{"compound": "B2SeS2", "space_group": "I41md", "system": "(100) surface, ending in B (out of BS) over S (out of BS) and B2Se2S2, from the bulk band edges", "method": "r2SCAN", "valence band maximum below the vacuum level [eV]": 6.1}
{"compound": "(001)-oriented α-nickel molybdate surface", "space_group": "C2/m, no. 12", "system": "terminated by 2 O, with Ni, 2 O (out of 3 O) and 2 Mo beneath, from the bulk band edges", "method": "r²SCAN+U", "valence band maximum below the vacuum level [eV]": 7.5}
{"compound": "(01-12)-oriented rhombohedral KIn₃Cr₂O₈(OH)₆ surface", "space_group": "R-3m, no. 166", "system": "O-terminated, with 2 O, O and Cr beneath, from the bulk band edges", "method": "r2SCAN", "valence band maximum below the vacuum level [eV]": 8.0}
{"compound": "(10-14)-oriented rhombohedral gallium fluoride surface", "system": "F-terminated, with GaF beneath, from the bulk band edges", "method": "r2SCAN", "valence band maximum below the vacuum level [eV]": 12.5}